Cs<sub>2</sub>Ac<sub>2</sub>ZrSe<sub>6</sub> in #12, substitutional Hf impurity at the Ac site (Hf<sub>Ac</sub>) | DD-RSH-CAM (remark: further charges may be stable) | transition level ε(+/2+) measured from the VBM: 0.10 eV | transition level ε(+/2+) measured down from the CBM: 3.27 eV | transition level ε(0/+) measured from the VBM: 2.99 eV | transition level ε(0/+) measured down from the CBM: 0.39 eV
Pr<sub>6</sub>RuBr<sub>10</sub> in #2 | r2SCAN+rVV10 | cell volume per atom: 34 Å³/atom